First-principles data

| Compound | Space group | Case | Functional | Result |
|---|---|---|---|---|
| Ca2Pt4AuGe3 | P-4m2 | - | DFT (r2SCAN) | EFG tensor eigenvalue V<sub>zz</sub> for Au -4.09 ×10²¹ V/m²; asymmetry parameter η of the Au EFG tensor 0.00 |
| CaRhIr2Ga4 | R-3m | - | DFT (r2SCAN) | EFG tensor eigenvalue V<sub>zz</sub> for Ir 1.26 ×10²¹ V/m²; asymmetry parameter η of the Ir EFG tensor 0.00 |
| Ba<sub>2</sub>AlIr<sub>3</sub>O<sub>12</sub> | R-3m | - | DFT (r2SCAN) | EFG tensor eigenvalue V<sub>zz</sub> for Ir -24.8 ×10²¹ V/m²; asymmetry parameter η of the Ir EFG tensor 0.26; unsigned quadrupole coupling constant (QCC) of Ir 489 MHz; highest pure quadrupole resonance frequency of iridium 247 MHz |
| La9In3O2 | P-3m1 | - | DFT (r2SCAN) | EFG tensor eigenvalue V<sub>zz</sub> for O -0.09 ×10²¹ V/m²; asymmetry parameter η of the O EFG tensor 0.35; unsigned quadrupole coupling constant (QCC) of O 0.056 MHz; highest pure quadrupole resonance frequency of oxygen 0.016 MHz |
| Ca<sub>4</sub>AuGa | C2/c | - | DFT (r2SCAN) | EFG tensor eigenvalue V<sub>zz</sub> for Au 18.2 ×10²¹ V/m²; asymmetry parameter η of the Au EFG tensor 0.17; unsigned quadrupole coupling constant (QCC) of Au 240 MHz; highest pure quadrupole resonance frequency of gold 121 MHz |
| Sc<sub>3</sub>PtGa<sub>3</sub> | C2/m | - | DFT (r2SCAN) | EFG tensor eigenvalue V<sub>zz</sub> for Pt 20.3 ×10²¹ V/m²; asymmetry parameter η of the Pt EFG tensor 0.17 |
| Sc<sub>4</sub>RuIr | P4/mmm | - | DFT (r2SCAN) | EFG tensor eigenvalue V<sub>zz</sub> for Ir 5.07 ×10²¹ V/m²; asymmetry parameter η of the Ir EFG tensor 0.00 |
| Mg<sub>4</sub>Pt<sub>2</sub>Au<sub>3</sub> | C2/m | - | DFT (r2SCAN) | EFG tensor eigenvalue V<sub>zz</sub> for Pt 13.7 ×10²¹ V/m²; asymmetry parameter η of the Pt EFG tensor 0.47 |
| Cu2HgSnTe2S2 | Fmm2 | - | r²SCAN+rVV10 | EFG tensor eigenvalue V<sub>zz</sub> for Hg -5.31 ×10²¹ V/m²; asymmetry parameter η of the Hg EFG tensor 0.09 |
| V<sub>4</sub>PtGa | Cmc2<sub>1</sub> | - | DFT (r2SCAN) | EFG tensor eigenvalue V<sub>zz</sub> for Pt 22.9 ×10²¹ V/m²; asymmetry parameter η of the Pt EFG tensor 0.85 |
| ScPd<sub>2</sub>AuZn<sub>2</sub> | P-3m1 | - | DFT (r2SCAN) | EFG tensor eigenvalue V<sub>zz</sub> for Au 14.8 ×10²¹ V/m²; asymmetry parameter η of the Au EFG tensor 0.00; unsigned quadrupole coupling constant (QCC) of Au 195 MHz; highest pure quadrupole resonance frequency of gold 97.6 MHz |
| Ca<sub>2</sub>MnIr<sub>3</sub> | R-3m | 193Ir Mössbauer effect | DFT (r2SCAN) | EFG tensor eigenvalue V<sub>zz</sub> for Ir -23.9 ×10²¹ V/m² |
| AgAuTeS<sub>3</sub> | P2<sub>1</sub>/m | - | DFT (r2SCAN) | EFG tensor eigenvalue V<sub>zz</sub> for Au 26.5 ×10²¹ V/m²; asymmetry parameter η of the Au EFG tensor 0.15; unsigned quadrupole coupling constant (QCC) of Au 351 MHz; highest pure quadrupole resonance frequency of gold 176 MHz |
| Tl<sub>4</sub>Au<sub>6</sub>S<sub>5</sub> | P31m | - | r²SCAN+rVV10 | EFG tensor eigenvalue V<sub>zz</sub> for Au -51.0 ×10²¹ V/m²; asymmetry parameter η of the Au EFG tensor 0.16; unsigned quadrupole coupling constant (QCC) of Au 674 MHz; highest pure quadrupole resonance frequency of gold 339 MHz |
| NiIrSn2 | Pmma | - | DFT (r2SCAN) | EFG tensor eigenvalue V<sub>zz</sub> for Ir -36.3 ×10²¹ V/m²; asymmetry parameter η of the Ir EFG tensor 0.10 |
| L11 PtAg | R-3m | - | DFT (r2SCAN) | EFG tensor eigenvalue V<sub>zz</sub> for Pt -2.58 ×10²¹ V/m²; asymmetry parameter η of the Pt EFG tensor 0.00 |
| SrMgAu<sub>2</sub>Sn | I-4m2 | - | DFT (r2SCAN) | EFG tensor eigenvalue V<sub>zz</sub> for Au 22.4 ×10²¹ V/m²; asymmetry parameter η of the Au EFG tensor 0.25; unsigned quadrupole coupling constant (QCC) of Au 297 MHz; highest pure quadrupole resonance frequency of gold 150 MHz |
| BaSrAu | P3m1 | - | r²SCAN+rVV10 | EFG tensor eigenvalue V<sub>zz</sub> for Au 2.17 ×10²¹ V/m²; asymmetry parameter η of the Au EFG tensor 0.00; unsigned quadrupole coupling constant (QCC) of Au 28.6 MHz; highest pure quadrupole resonance frequency of gold 14.3 MHz |
| Zr<sub>2</sub>MnIn | Pmma | - | DFT (r2SCAN) | EFG tensor eigenvalue V<sub>zz</sub> for Zr -3.44 ×10²¹ V/m²; asymmetry parameter η of the Zr EFG tensor 0.39; unsigned quadrupole coupling constant (QCC) of Zr 14.6 MHz; highest pure quadrupole resonance frequency of zirconium 4.27 MHz; EFG tensor eigenvalue V<sub>zz</sub> for Mn 5.15 ×10²¹ V/m²; asymmetry parameter η of the Mn EFG tensor 0.10 |
| Y<sub>3</sub>RhIr<sub>2</sub>ZnIn<sub>2</sub> | Amm2 | - | DFT (r2SCAN) | EFG tensor eigenvalue V<sub>zz</sub> for Ir 25.9 ×10²¹ V/m²; asymmetry parameter η of the Ir EFG tensor 0.15; unsigned quadrupole coupling constant (QCC) of Ir 511 MHz; highest pure quadrupole resonance frequency of iridium 256 MHz |
| Sr<sub>2</sub>RhIrIn<sub>4</sub> | Amm2 | - | DFT (r2SCAN) | EFG tensor eigenvalue V<sub>zz</sub> for Ir 15.6 ×10²¹ V/m²; asymmetry parameter η of the Ir EFG tensor 0.23; unsigned quadrupole coupling constant (QCC) of Ir 308 MHz; highest pure quadrupole resonance frequency of iridium 155 MHz |
| V5Ir2Pt4 | Pbam | - | DFT (r2SCAN) | EFG tensor eigenvalue V<sub>zz</sub> for Ir -5.92 ×10²¹ V/m²; asymmetry parameter η of the Ir EFG tensor 0.62; unsigned quadrupole coupling constant (QCC) of Ir 117 MHz; highest pure quadrupole resonance frequency of iridium 62.1 MHz |
| Mg<sub>4</sub>Pd<sub>3</sub>Pt<sub>2</sub> | P-3m1 | - | DFT (r2SCAN) | EFG tensor eigenvalue V<sub>zz</sub> for Pt -8.19 ×10²¹ V/m²; asymmetry parameter η of the Pt EFG tensor 0.00 |
| Ru<sub>2</sub>Rh<sub>6</sub>Pt | C2/m | - | DFT (r2SCAN) | EFG tensor eigenvalue V<sub>zz</sub> for Pt -1.38 ×10²¹ V/m²; asymmetry parameter η of the Pt EFG tensor 0.06 |